Simulation summary

| Compound | Symmetry | Functional | Result |
|---|---|---|---|
| Cr8Mn | I4/mmm, No. 139 | r2SCAN | bulk resistivity times mean free path along the axis where the product is largest 30.0 ×10⁻¹⁶ Ω m² |
| LaTa2Ir2 | I4/mmm | r2SCAN | bulk resistivity times mean free path along the axis where the product is largest 21.2 ×10⁻¹⁶ Ω m² |
| Sc5N4 | R-3m, No. 166 | r2SCAN | bulk resistivity times mean free path along the axis where the product is largest 87.8 ×10⁻¹⁶ Ω m² |
| Y2MgAl3 | P63/mmc, No. 194 | r2SCAN | bulk resistivity times mean free path along the axis where the product is largest 18.2 ×10⁻¹⁶ Ω m² |
| Sc2RhSi | Amm2, No. 38 | r2SCAN | bulk resistivity times mean free path along the axis where the product is largest 26.8 ×10⁻¹⁶ Ω m² |
| BaNiRhP2 | I-4m2 | r2SCAN | bulk resistivity times mean free path along the axis where the product is largest 28.1 ×10⁻¹⁶ Ω m² |
| VCr4Ga | C2/m | r2SCAN | bulk resistivity times mean free path along the axis where the product is largest 54.5 ×10⁻¹⁶ Ω m² |
| Fr2CaZn3F12 | R-3m, No. 166 | r2SCAN | bulk resistivity times mean free path along the axis where the product is largest 443 ×10⁻¹⁶ Ω m²; charge-current spin polarization Pj -100 % |
| La2RuAu | Amm2, No. 38 | r2SCAN | bulk resistivity times mean free path along the axis where the product is largest 22.0 ×10⁻¹⁶ Ω m² |
| Hf2TiRu | P4/mmm, No. 123 | r2SCAN | bulk resistivity times mean free path along the axis where the product is largest 20.6 ×10⁻¹⁶ Ω m² |
| Sr8RhAgAu2 | P2/m, No. 10 | r2SCAN | bulk resistivity times mean free path along the axis where the product is largest 48.4 ×10⁻¹⁶ Ω m² |
| SrLaRh2In4 | Amm2, No. 38 | r2SCAN | bulk resistivity times mean free path along the axis where the product is largest 22.7 ×10⁻¹⁶ Ω m² |